Computed values

SrCaMg2Zn2Ge4 in C222 by r2SCAN (remark: doubtful: it includes the strain energy of another functional's geometry) -> alloy formation enthalpy from the I-4m2 parent compounds SrMgZnGe2 and CaMgZnGe2 3.554 meV per atom
LiSrP in P63/mmc, neutral P vacancy, 24-atom cell by HSE06 -> calculated largest eigenvalue gap in the neighborhood of the Fermi level 1.089 eV, calculated gap between the highest occupied and lowest unoccupied levels 0.000 eV, total spin magnetic moment of the cell 1 μ_B, maximum atom-resolved spin moment 0.026 μ_B
Zr2Co12P7 in P-6 by PBEsol+DMFT -> largest screened d-shell local moment in the paramagnetic phase 0.398 μ_B, largest instantaneous d-shell magnetic moment 1.430 μ_B
(311)-oriented Pd3In surface in Pm-3m, 6.0 Å thick layer by HSE06 -> calculated E_gap 0.0 eV